DFT results

Compound & Symmetry & Case & Theory & Remark & Result \\
\hline
LaY$_{2}$RhPd$_{2}$Al$_{3}$ & Amm2 & uniaxial strain ∥ [001]: -1.5% & r²SCAN & - & lattice constant a 4.163 Å; lattice constant b 12.29 Å; lattice constant c 7.139 Å; density 6.485 g/cm³; mean distance to the nearest neighbour 2.755 Å; shortest distance from La to its first shell of neighbours 2.997 Å \\
MgHfTiAg & P4mm & - & r²SCAN & - & reflectance at 589 nm 59.12 %; refractive index at 589 nm 3.073; extinction coefficient at 589 nm 3.671; refractive index at 193 nm 1.070; extinction coefficient at 193 nm 2.099 \\
MgV$_{2}$S$_{4}$ & Fd$\bar{3}$m & FM configuration & GGA-PBEsol & - & net magnetic moment 0.6 μB/atom \\
Sc$_{4}$NiAu$_{2}$Ga & R$\bar{3}$m & - & GGA-PBEsol & - & bulk modulus 110 GPa \\
HfFe$_{5}$ & F$\bar{4}$3m & (001)-plane biaxial strain: -2% & LDA+SOC & - & net magnetic moment 1.5 μB/atom \\
VMoMnGe & F$\bar{4}$3m & - & GGA-PBEsol & not the ground state & density of states within about 0.2 eV of the Fermi level 0.888 states/eV per atom; mean Fermi velocity 2.750 10⁵ m/s; spin polarisation near the Fermi level 0.00 %; largest spin moment on one atom 0.658 μB \\
Sc$_{5}$GaTe$_{4}$ & I4/m & external pressure of 2 GPa & r²SCAN & - & lattice constant a 9.161 Å; lattice constant c 5.760 Å; density 5.530 g/cm³; mean distance to the nearest neighbour 2.774 Å; shortest distance from Ga to its first shell of neighbours 2.657 Å; longest distance from Ga to its first shell of neighbours 2.880 Å \\
Ru$_{5}$Pt$_{4}$Mn & P4/mmm & - & MACE-MPA-0 (machine-learned potential) & not the ground state; without LO-TO splitting & highest zone-center phonon frequency 208 cm-1 \\